r2SCAN+rVV10//rev-vdW-DF2 gives the reaction Al(CH3)2Cl* → Al(CH3)2* + Cl* on Al-terminated θ-CuAl2(001) precovered with 2.2 Me-amd per nm² (1.83 nm² cell, Me-amd: N,N'-dimethylacetamidinate) (remark: the same calculation in rev-vdW-DF2 missed its lab check on clean surfaces' barriers; the layer has a lower arrangement that the search missed; counts from the reactant's rearranged layer; the top may be too high, as its layer is in a higher form than the reactant's) a transition-state energy referenced to the vapour-phase reactant of -1.29 eV.
LAK on r2SCAN geometries gives an O atom (bonded to 2 In and 1 Zn; 3.03 Å from the defect) at an O vacancy holding two H (charge 0; as two H on metals; the missing O was bonded to 1 In, 1 Ga and 2 Zn; nearest metals Ga at 1.6 Å, Zn at 1.9 Å, In at 2.5 Å, Zn at 2.7 Å and Zn at 3.4 Å) in amorphous In-Ga-Zn-O (In:Ga:Zn = 4:2:3) (remark: such values missed their lab check; a learned potential made the glass) a C_Q(¹⁷O) of 3.91 MHz.
r2SCAN ΔSCF on r2SCAN+rVV10 geometries predicts that a C atom (in a molecule with no bond to the surface; bonded to 3 H and C; one of 2 alike) of intact adsorbed HNEt2 on α-cristobalite SiO2(101) with 4.9 single silanols per nm² (coverage 0.61 per nm²) (remark: its lab check passed, but had no case like this; at best metastable, as a reacted form is lower) has a C 1s core ionization energy (relative to the vacuum level of the surface with no adsorbate, calibrated using one experimental peak) of 290.50 eV.
harmonic transition-state theory on rev-vdW-DF2 gives the reaction NiCp(NO)* → Ni(NO)* + (Cp)* on Ni/Si-terminated NiSi(111) precovered with 2.6 N(CH3)2 per nm² (supercell area of 1.16 nm²) (remark: this method missed its lab check on clean surfaces' barriers; the layer rearranges into a higher form than its reference, and a lower one may exist; an adsorbed state may be short-lived; the path may rise further; only an estimate, as no saddle converged; may be too fast, as any rise to the separated fragments isn't counted) a decadic logarithm of the forward rate coefficient in s⁻¹ at 200 °C of -3.6, a decadic logarithm of the forward rate coefficient in s⁻¹ at 300 °C of -0.8 and a decadic logarithm of the forward rate coefficient in s⁻¹ at 400 °C of 1.2.
r2SCAN on HSE06 geometries predicts that a nearest-neighbor F(O)–N(O) pair in zirconium orthosilicate (I4_1/amd, no. 141) (charge -1, spin 1/2, about Cs symmetry, nucleus: O with 1 Si at 1.63 Å and 2 Zr at 2.18 to 2.32 Å, 2.32 Å from the atom with the most spin) (remark: this charge is never the stable one) has a ¹⁷O quadrupole coupling constant of -3.06 MHz and a net spin within the atom's Voronoi cell of 0.009 electrons.
r2SCAN molecular dynamics gives the recoil ejection of SiCl from the surface of Si(100)-(2×1):Cl with one Cl per dimer Si atom (whole-group kick to SiCl, θ = 50° from the outward normal, φ random over open azimuths, E_recoil = 8.587 eV, 3 Si-Si bonds to the surface, Si 1.94 Å below the top atom, A = 1.18 nm², T = 0 K, one run) (remark: may be off, as the trajectory didn't conserve energy well) an increase in potential energy at t = 17.38 fs of 1.97 eV, an increase in potential energy at t = 38.41 fs of 4.87 eV, an increase in potential energy at t = 80.35 fs of 6.42 eV, an increase in potential energy at t = 148.12 fs of 6.72 eV, an increase in potential energy at t = 271.34 fs of 6.49 eV and an increase in potential energy at t = 501.87 fs of 7.29 eV.
r2SCAN+rVV10 gives the band of the Ru-C stretch of CH bonded to two C and Ru (mixed with the skeletal bend at C bonded to three C and Ru; skeletal bend at CH bonded to two C and Ru; 5 modes per cell) at the reacting site after the step Ru(EtCp)2 → C14H17Ru* + H* (Ru(EtCp)2 dissociates at a C-H bond of an ethyl's CH3) on Ir(111) with 0.25 ML of O in fcc hollows, (2×2) (1.0 nm² surface cell) (remark: not checked against measurements; the product may have lower forms) an infrared intensity per cell for polarization perpendicular to the surface of 8.0 km/mol.
r²SCAN gives O_i in amorphous InGaZnO4 (at a site where it rests at charge 0 as a peroxide ion, with O bonded to Ga at 2.00 Å, Zn at 2.28 Å, and O bonded to Ga at 1.93 Å, Zn at 2.14 Å, In at 2.43 Å, Fermi level at the conduction band minimum, against ½O2) (remark: a learned potential made the glass; not checked against measurements, and a related check on crystals missed; a single hole may be bound too weakly; one site in one model) a formation energy in charge state -1 of -0.23 eV.
rev-vdW-DF2 gives the activated complex for carbon diffusion into the aluminum-terminated (100) face of NiAl (C coverage 1.5 × 10¹⁴ cm⁻², lowest-energy adsorption site ↔ lowest-energy subsurface site no deeper than 2.15 Å) (remark: the saddle leads to a state with a displaced host atom) a Δr_max (host atoms) of 1.42 Å and a strain energy in the host matrix of 1.18 eV.
rev-vdW-DF2 gives 6-layer WS2 in AbA BcB CaC BcB CaC BcB stacking (stacking order: bottom → top, anions: uppercase) (remark: not checked against measurements) a vertical distance between the adjacent surface atomic planes of layers 1 and 2, counted from the bottom of 3.052 Å, a vertical distance between the adjacent surface atomic planes of layers 2 and 3, counted from the bottom of 3.051 Å, a vertical distance between the adjacent surface atomic planes of layers 3 and 4, counted from the bottom of 3.051 Å, a vertical distance between the adjacent surface atomic planes of layers 4 and 5, counted from the bottom of 3.051 Å and a vertical distance between the adjacent surface atomic planes of layers 5 and 6, counted from the bottom of 3.051 Å.
DD-r2SCAN predicts that Os(Ge) in rutile germania (net spin moment: 3 μB for charge +1, 2 μB for charge 0) (remark: the spin is unsure; such values missed their lab check) has a vertical transition energy for radiative electron capture, initial charge state +1 of 1.97 eV, a vertical photoionization energy for electron emission from charge state 0 of 3.48 eV, a vertical emission energy for radiative hole capture at charge state 0 of 1.52 eV and a vertical photoionization energy for hole emission from charge state +1 of 3.03 eV.
DD-RSH-CAM predicts that Rh on Zn's site in MgZnO2 (Pmc21) (an ordered alloy) (remark: less sure for a partly filled d or f shell; the host's gap may be too wide) has a (-/0) acceptor level above the valence band of 5.61 eV and a (-/0) acceptor level below the conduction band of 0.12 eV.
r²SCAN predicts that extra Li atom at an interstitial site near the amorphous SiO2/amorphous InGaZnO4 interface (0.7 Å into the amorphous SiO2 from interface 2, bonded to 3 O at charge +1, Fermi level at the VBM of amorphous InGaZnO4, against bcc Li) (remark: one site in one model; not checked against measurements) has a defect formation energy in charge state +1 of -4.15 eV.
PBEsol on r2SCAN geometries gives the recoil ejection of O from the surface of (111)-oriented aluminum with 21.8 × 10¹⁴ oxygen atoms/cm² added to its bare surface (topmost O, bonded to 3 Al atoms of the slab, initial velocity along the outward normal, 0.83 nm² supercell, T = 0 K) (remark: the same calculation in r2SCAN missed its lab check on differences between elements' cohesive energies) a neutral O removal energy at frozen geometry of 9.68 eV.
PBE0-D3(BJ)//ωB97X-D3(BJ) predicts that gaseous Fe(CO)3(thf) (name: tricarbonyl(tetrahydrofuran)iron) (remark: not checked against measurements; a ground state's spin is unsure) has an adiabatic ionisation potential (AIP) of 6.22 eV.
rev-vdW-DF2 predicts that HCl on Si-terminated MnP-type RhSi(011) (cell axes b < a < c) pre-covered with 8.8 Cl/nm² (supercell area of 1.58 nm²) (remark: this method missed its lab check on clean surfaces; it binds differently on the clean surface) has a ΔΔE_ads vs. clean surface (positive = weaker binding) of 0.11 eV.
DFT-LDA gives HfO2 in the antipolar Pbca structure with a cation-site Sn doping level of 6.25% (in-plane lattice fixed to the polar phase's (001) plane at +2% biaxial strain, most stable orientation of this phase, one Hf30Sn2O64 special quasirandom structure) (remark: not checked against measurements) an energy relative to the polar orthorhombic Pca2_1 film of -24.4 meV per formula unit.
r2SCAN with HSE06 band edges gives P(i) in rhombohedral LAO (R-3c, no. 167) (remark: a lower state may be missing; r2SCAN misplaces the host's 4f levels; an unsure finite-size correction; the host's gap may be too narrow) a (3+/5+) transition level above the valence band of 2.00 eV and a (3+/5+) transition level below the conduction band of 3.32 eV.
HSE06-D3(BJ)//r2SCAN+rVV10 gives the reaction Ga* + 3 F* + HBr(g) → Ga vacancy + GaF2Br(g) + HF(g) at a top Ga atom (originally bonded to 6 F) on hexacoordinate site on the (01-12) face of GaF3 (2.01 nm² supercell) (remark: r2SCAN+rVV10 missed its lab check on which materials etch) a net reaction energy per atom removed of 3.47 eV.
DD-PBE0 gives a-In-Zn-O (In:Zn = 5:1) containing an O_i defect (remark: a learned potential made the glass; not checked against measurements; it may sooner change its charge at most sites; a lower hop is often missed) a standard deviation over sites of the lowest single-hop barrier (charge -2, the spare oxide ion moves on) of 0.33 eV and a standard deviation over sites of the lowest single-hop barrier (charge 0, the O-O bond passes to another pair of O) of 0.20 eV.
HSE gives a nearest-neighbor C(O)–Mg(Zr) pair in monoclinic zirconium dioxide (P2_1/c, no. 14) (spin-1 defect with charge 0, at the oxygen site surrounded by 3 zirconium atoms at an average of 2.09 Å, symmetry close to C1) a total carbon spin population of 1.20 electrons, a total magnesium spin population of 0.02 electrons, a total oxygen spin population of 0.51 electrons and a total zirconium spin population of 0.27 electrons.
HSE06 on r2SCAN geometries gives a Zn atom (bonded to 4 O; 3.57 Å from the defect) at an O vacancy holding two H (charge 0; as two H on metals; the missing O was bonded to 1 In and 3 Zn; nearest metals Zn at 1.8 Å, In at 1.8 Å, Zn at 2.2 Å, Zn at 2.7 Å and In at 3.2 Å) in amorphous ternary oxide containing indium and zinc in a mole ratio of 1 to 2 (remark: such values missed their lab check; a learned potential made the glass) a ⁶⁷Zn C_Q of 27.3 MHz.
HSE06 (relaxed in HSE06) + transition-state theory with r2SCAN prefactors predicts that a-Sn-Zn-O (Sn:Zn = 1:2) containing an H_i defect (structure 6, 154 atoms per cell) (remark: a learned potential made the glass; the activation energy is too high, to judge by measurements on In-Ga-Zn oxides; the highest saddle's energy is only estimated) has an Arrhenius activation energy of the defect diffusivity (q = +1, 100–400 °C) of 1.17 eV and a common logarithm of the pre-exponential diffusion constant D₀ in cm² s⁻¹, charge state +1, 100 to 400 °C of -1.0.
r2SCAN+rVV10 predicts that a cluster of 3 Nb atoms on a single layer of 1T-HfS2 (lowest-energy 3D or upright configuration) (remark: the program warned about an electronic state) has a min. d(Nb–Nb), intracluster of 2.50 Å, a d_min to surface S of 2.37 Å, a Bader net charge on the supported cluster (positive = electron-deficient) of 1.80 e, a total Hirshfeld spin moment of the cluster of 2.1 μB and an energy to detach the cluster from the support with its shape held frozen (positive if bound) of 6.88 eV.